When full-Heusler AlCo2Mn is calculated with GGA-PBEsol (remark: doubtful), the spin polarisation near the Fermi level is 84.58 %. We ran r2SCAN+rVV10 on Fe8MnPdPt2 (Amm2, No. 38) (under +2.25% shear between [001] and [010]) (remark: not the ground state) and found that its spin polarisation near the Fermi level is -58.17 % and its largest atomic spin magnetic moment is 3.857 Bohr magnetons.